Computed values

KOs2O6 in P-1 / DFT-r2SCAN / plasma energy ħω_p 1.43 eV / root mean square (RMS) electron velocity on the Fermi surface 1.92 ×10⁵ m/s / ρ·λ 50.1 ×10⁻¹⁶ Ω m² / lowest plasma frequency ωp 1.13 eV / maximum plasma frequency 1.82 eV / resistivity–mean free path product along the best axis 32.7 ×10⁻¹⁶ Ω m²
Sr2CaPt4Sn3 in P-4m2 / DFT-r2SCAN / plasma energy ħω_p 3.79 eV / root mean square (RMS) electron velocity on the Fermi surface 5.03 ×10⁵ m/s / ρ·λ 18.1 ×10⁻¹⁶ Ω m² / lowest plasma frequency ωp 2.90 eV / maximum plasma frequency 4.17 eV / resistivity–mean free path product along the best axis 14.8 ×10⁻¹⁶ Ω m²
Nb6RuIn in Pm-3 / DFT-r2SCAN / plasma energy ħω_p 3.44 eV / root mean square (RMS) electron velocity on the Fermi surface 3.29 ×10⁵ m/s / ρ·λ 14.7 ×10⁻¹⁶ Ω m²
Ca12Ag6Ga in Im-3 / DFT-r2SCAN / plasma energy ħω_p 2.26 eV / root mean square (RMS) electron velocity on the Fermi surface 2.77 ×10⁵ m/s / ρ·λ 29.3 ×10⁻¹⁶ Ω m²
Ba2Sr4Bi3O2 in I4/mmm / r2SCAN+rVV10 / plasma energy ħω_p 1.81 eV / root mean square (RMS) electron velocity on the Fermi surface 2.83 ×10⁵ m/s / ρ·λ 49.1 ×10⁻¹⁶ Ω m² / lowest plasma frequency ωp 0.75 eV / maximum plasma frequency 2.15 eV / resistivity–mean free path product along the best axis 34.7 ×10⁻¹⁶ Ω m²
La5PdGa2 in Pbam / DFT-r2SCAN / plasma energy ħω_p 1.88 eV / root mean square (RMS) electron velocity on the Fermi surface 1.96 ×10⁵ m/s / ρ·λ 29.6 ×10⁻¹⁶ Ω m² / lowest plasma frequency ωp 1.53 eV / maximum plasma frequency 2.16 eV / resistivity–mean free path product along the best axis 22.2 ×10⁻¹⁶ Ω m²
Y3Mg2Ag in P4/mmm / DFT-r2SCAN / plasma energy ħω_p 3.45 eV / root mean square (RMS) electron velocity on the Fermi surface 3.92 ×10⁵ m/s / ρ·λ 16.9 ×10⁻¹⁶ Ω m² / lowest plasma frequency ωp 3.31 eV / maximum plasma frequency 3.52 eV / resistivity–mean free path product along the best axis 16.3 ×10⁻¹⁶ Ω m²
Y6C2AsS3 in C2/m / DFT-r2SCAN / plasma energy ħω_p 3.20 eV / root mean square (RMS) electron velocity on the Fermi surface 6.96 ×10⁵ m/s / ρ·λ 34.5 ×10⁻¹⁶ Ω m² / lowest plasma frequency ωp 2.75 eV / maximum plasma frequency 3.55 eV / resistivity–mean free path product along the best axis 28.5 ×10⁻¹⁶ Ω m²